{"formula": "Cu4Pt2Co", "sg": "Immm, No. 71", "case": "(100) surface plane, slab thickness = 5.3 Å", "xc": "PBEsol", "surface energy σ [J/m^2]": 2.10}
{"formula": "NiCoGe", "sg": "Pmc2_1, No. 26", "case": "(100) surface plane, slab thickness = 9.4 Å", "xc": "PBEsol+DMFT", "maximum long-time d-shell magnetic moment in the paramagnetic phase [μ_B]": 0.920, "largest instantaneous d-shell magnetic moment [μ_B]": 1.605, "mass enhancement m*/m": 2.194}
{"formula": "Zn3Ag4", "sg": "P6/mmm, No. 191", "xc": "PET-MAD-S 1.6 (machine-learned potential)", "ΔH_f [eV/atom]": 0.00}
{"formula": "YSe2", "sg": "P-1, No. 2", "xc": "HSE06", "lattice parameter a [Å]": 9.353, "lattice parameter b [Å]": 4.470, "unit-cell parameter c [Å]": 7.630, "D_calc [g/cm^3]": 5.164, "mean distance to the closest neighbouring atom [Å]": 2.679, "mean Se NN distance [Å]": 2.595}